cubic ordered AlSb0.75P0.25 (space group P-43m, No. 215)
functional: DFT (r2SCAN)
density: 3.880 g/cm³
mean distance to the nearest neighbour: 2.524 Å
lattice constant a: 5.998 Å
mean distance from P to its 4 nearest neighbours: 2.447 Å
mean distance from Sb to its 4 nearest neighbours: 2.651 Å

tetragonal CdSe (space group P4_2/mnm, No. 136)
functional: hybrid DFT (HSE06)
density: 5.205 g/cm³
mean distance to the nearest neighbour: 2.635 Å
lattice constant a: 7.477 Å
lattice constant c: 4.369 Å
mean distance from Cd to its 4 nearest neighbours: 2.666 Å
observed: CdSe (cadmoselite, wurtzite type, P63mc): density = 5.66 g/cm³ (X-ray density)

zinc-blende FeN
functional: DFT (r2SCAN)
remark: doubtful: two programs disagree under PBEsol
density: 6.226 g/cm³

monoclinic In3GaAl2Te6 (space group Cm, No. 8)
functional: HSE06+D3
density: 5.050 g/cm³
mean distance to the nearest neighbour: 2.662 Å
lattice constant a: 18.29 Å
lattice constant b: 4.195 Å
lattice constant c: 10.98 Å
β of the conventional cell: 105.6 °

monoclinic InScAl2O6 (space group Cm, No. 8)
functional: DFT (r2SCAN)
density: 5.150 g/cm³
mean distance to the nearest neighbour: 1.922 Å
lattice constant a: 12.38 Å
lattice constant b: 3.019 Å
lattice constant c: 6.037 Å
β of the conventional cell: 117.7 °

monoclinic ordered Al0.75In0.25Br3 (space group C2, No. 5)
functional: HSE06+D3
density: 4.082 g/cm³
mean distance to the nearest neighbour: 2.510 Å
lattice constant a: 13.15 Å
lattice constant b: 11.23 Å
lattice constant c: 6.459 Å
β of the conventional cell: 99.85 °

monoclinic Mg4SnTe4Se (space group Cm, No. 8)
functional: hybrid DFT (HSE06)
density: 3.941 g/cm³
mean distance to the nearest neighbour: 2.729 Å
lattice constant a: 23.49 Å
lattice constant b: 4.471 Å
lattice constant c: 6.575 Å
β of the conventional cell: 100.7 °

Mn2AlZn (space group P4/mmm)
functional: DFT (PBEsol)
density: 6.712 g/cm³
mean distance to the nearest neighbour: 2.533 Å
mean distance from Al to its 8 nearest neighbours: 2.533 Å
mean distance from Zn to its 8 nearest neighbours: 2.533 Å

monoclinic ordered Zr0.75Ti0.25Se3 (space group Cm, No. 8)
functional: HSE06+D3
density: 5.585 g/cm³
mean distance to the nearest neighbour: 2.500 Å
lattice constant a: 10.74 Å
lattice constant b: 7.395 Å
lattice constant c: 10.38 Å
β of the conventional cell: 113.7 °

monoclinic ordered Cs0.4Na0.2Li0.4Br (space group C2/m, No. 12)
functional: hybrid DFT (HSE06)
density: 3.509 g/cm³
mean distance to the nearest neighbour: 2.803 Å
lattice constant a: 15.81 Å
lattice constant b: 4.470 Å
lattice constant c: 10.44 Å
β of the conventional cell: 115.7 °

orthorhombic ordered HfCuSn0.5Si0.5As0.75P0.25 (space group Fmm2, No. 42)
functional: DFT (r2SCAN)
density: 9.412 g/cm³
mean distance to the nearest neighbour: 2.586 Å
lattice constant a: 7.468 Å
lattice constant b: 7.469 Å
lattice constant c: 19.20 Å
mean distance from As to its 8 nearest neighbours: 2.653 Å

monoclinic ordered Hf0.5Zr0.5CoZn (space group Pm, No. 6)
functional: DFT (r2SCAN)
density: 9.586 g/cm³
mean distance to the nearest neighbour: 2.557 Å
mean distance from Zr to its 15 nearest neighbours: 2.963 Å
mean distance from Hf to its 15 nearest neighbours: 2.962 Å

orthorhombic Ba2Ti2PN3 (space group Imma, No. 74)
functional: DFT (r2SCAN)
density: 5.050 g/cm³
mean distance to the nearest neighbour: 2.261 Å
lattice constant a: 5.823 Å
lattice constant b: 5.849 Å
lattice constant c: 17.12 Å
mean distance from N to its nearest neighbour: 1.996 Å

Zr3Ni4Si4 (space group Immm)
functional: DFT (r2SCAN)
density: 6.618 g/cm³
mean distance to the nearest neighbour: 2.461 Å
lattice constant a: 3.856 Å
lattice constant b: 6.366 Å
lattice constant c: 12.69 Å
mean distance from Si to its 6 nearest neighbours: 2.466 Å

Sc5GeSe3S2 (space group Cm)
functional: DFT (r2SCAN)
density: 4.263 g/cm³
mean distance to the nearest neighbour: 2.647 Å
lattice constant a: 12.05 Å
lattice constant b: 5.364 Å
lattice constant c: 7.603 Å
β of the conventional cell: 108.5 °

Sr4O3 (space group P-43m)
functional: DFT (r2SCAN)
density: 3.559 g/cm³
lattice constant a: 5.707 Å
mean distance from Sr to its 3 nearest neighbours: 2.431 Å

monoclinic ordered AgGa2AsSe1.5S0.5 (space group C2, No. 5)
functional: DFT (PBEsol)
density: 5.437 g/cm³
mean distance to the nearest neighbour: 2.420 Å
lattice constant a: 5.594 Å
lattice constant b: 17.83 Å
lattice constant c: 5.595 Å
β of the conventional cell: 90.53 °

orthorhombic Ta3CuPd (space group Fmm2, No. 42)
functional: DFT (r2SCAN)
density: 14.65 g/cm³
mean distance to the nearest neighbour: 2.733 Å
mean distance from Pd to its 14 nearest neighbours: 2.918 Å
mean distance from Cu to its 14 nearest neighbours: 2.899 Å

tetragonal Ti4Ag7Au (space group I4mm, No. 107)
functional: DFT (r2SCAN)
density: 9.174 g/cm³
mean distance to the nearest neighbour: 2.844 Å
lattice constant a: 4.059 Å
lattice constant c: 25.13 Å
mean distance from Ag to its 12 nearest neighbours: 2.915 Å
mean distance from Au to its 12 nearest neighbours: 2.908 Å

cubic HfTiRu6C (space group F-43m, No. 216)
functional: DFT (r2SCAN)
density: 11.41 g/cm³
mean distance to the nearest neighbour: 2.205 Å
lattice constant a: 7.894 Å
mean distance from Hf to its 12 nearest neighbours: 2.792 Å
mean distance from Ti to its 12 nearest neighbours: 2.792 Å

Ir3Rh3Pt2Al8 (space group Fmm2)
functional: DFT (r2SCAN)
density: 11.37 g/cm³
mean distance to the nearest neighbour: 2.590 Å
mean distance from Rh to its 14 nearest neighbours: 2.778 Å
mean distance from Ir to its 14 nearest neighbours: 2.784 Å

orthorhombic VMoN2 (space group Pmm2, No. 25)
functional: DFT (r2SCAN)
density: 7.774 g/cm³
mean distance to the nearest neighbour: 2.107 Å
mean distance from Mo to its 6 nearest neighbours: 2.144 Å
mean distance from V to its 6 nearest neighbours: 2.099 Å

orthorhombic Ba2Sn2S3O3 (space group Fmmm, No. 69)
functional: DFT (r2SCAN)
density: 5.553 g/cm³
mean distance to the nearest neighbour: 2.431 Å
lattice constant a: 8.236 Å
lattice constant b: 9.374 Å
lattice constant c: 10.17 Å
mean distance from O to its 2 nearest neighbours: 2.090 Å

monoclinic Ti3Br5Cl (space group Cm, No. 8)
functional: HSE06+D3
density: 4.825 g/cm³
mean distance to the nearest neighbour: 2.523 Å
lattice constant a: 5.843 Å
lattice constant b: 10.12 Å
lattice constant c: 7.006 Å
β of the conventional cell: 106.0 °